| Compound | Space group | Case | Theory | Direction-averaged surface stress (tensile positive) [N/m] |
|---|---|---|---|---|
| Rh6Zn5Si | Immm | (001) surface, ending in Zn over Rh2Zn | DFT (r2SCAN) | 2.1 |